DFT results

HSE06+D3(BJ) run on InSbTe3 (Pnma), sheet, 3 layers finished: electron affinity = 4.30 eV
GW (G0W0@r2SCAN) run on rubidium potassium sulfide RbKS (Pnma, no. 62) finished: calculated widest gap near the Fermi level = 3.991 eV, calculated gap between filled and empty levels = 3.991 eV